Simulation summary

According to PET-MAD-S 1.6 (machine-learned potential), In2Al5As4P3 (space group R3m) has a frequency of the lowest Γ-point optical mode (negative values denote imaginary frequencies) of 36.15 cm^-1. At the PET-OMat-S (machine-learned potential) level, TiHf4Sc (space group Amm2, #38) shows a frequency of the lowest Γ-point optical mode (negative values denote imaginary frequencies) of 85.95 cm^-1. At the r2SCAN level, Pd4Ru2Sc3Zr3 (space group I4/mmm, #139) shows a frequency of the lowest Γ-point optical mode (negative values denote imaginary frequencies) of 69.17 cm^-1. According to MACE-MPA-0 (machine-learned potential), GaBaN (space group P4/nmm, #129) has a frequency of the lowest Γ-point optical mode (negative values denote imaginary frequencies) of 38.74 cm^-1.